Computed values

## amorphous BN with sp² bonding, one He atom, guest at the saddle point in one glass model's migration bottleneck, inside a ring with 9 B and 9 N members, centred 2.19 Å from the nearest atom before gas insertion, tightest contact He to N 2.30 Å
r²SCAN+rVV10 results
remark: the glass is a bond-switching model
Bader charge of He: -0.03 e
largest displacement of an atom of the glass: 0.13 Å
strain energy of the glass: 0.06 eV